First-principles data

slab model of the orthorhombic Pbcn ZrO<sub>2</sub> (101) surface (free-standing, 12 cation layers), indices in the a, b, c = 5.0, 5.6, 5.2 Å setting, adsorbate-free
functional: r2SCAN+rVV10
remark: not checked against measurements; the Pbcn crystal isn't quite a minimum; the film left that phase as it relaxed, and what it became depends on the search
effective coordination number in cation layer 1 (counted from the surface, mean of both faces): 5.5
effective coordination number in cation layer 2 (counted from the surface, mean of both faces): 6.3
effective coordination number in cation layer 3 (counted from the surface, mean of both faces): 6.0
effective coordination number in cation layer 4 (counted from the surface, mean of both faces): 6.1
effective coordination number in cation layer 5 (counted from the surface, mean of both faces): 6.0
effective coordination number in cation layer 6 (counted from the surface, mean of both faces): 6.0

M-phase (P21/c) HfO<sub>2</sub> (100) film with 6 layers of metal ions and vacuum on both sides, peroxo groups on both surfaces from 1 additional O per 27 Å² on each
functional: r2SCAN+rVV10
remark: not checked against measurements
effective coordination number in cation layer 1 (counted from the face with the higher vacuum level): 5.9
effective coordination number in cation layer 2 (counted from the face with the higher vacuum level): 6.7
effective coordination number in cation layer 3 (counted from the face with the higher vacuum level): 6.8
effective coordination number in cation layer 4 (counted from the face with the higher vacuum level): 6.8
effective coordination number in cation layer 5 (counted from the face with the higher vacuum level): 6.7
effective coordination number in cation layer 6 (counted from the face with the higher vacuum level): 6.2

a free-standing (201) film of 7 cation layers cut from antipolar orthorhombic (Pbca) Hf0.5Zr0.5O2, indexed on a 10.0 × 5.2 × 5.1 Å cell, Hf and Zr in alternate planes, bare
functional: r2SCAN+rVV10
remark: not checked against measurements
effective coordination number in cation layer 1 (counted from the face with the higher vacuum level): 4.8
effective coordination number in cation layer 2 (counted from the face with the higher vacuum level): 6.4
effective coordination number in cation layer 3 (counted from the face with the higher vacuum level): 6.8
effective coordination number in cation layer 4 (counted from the face with the higher vacuum level): 6.9
effective coordination number in cation layer 5 (counted from the face with the higher vacuum level): 6.8
effective coordination number in cation layer 6 (counted from the face with the higher vacuum level): 6.4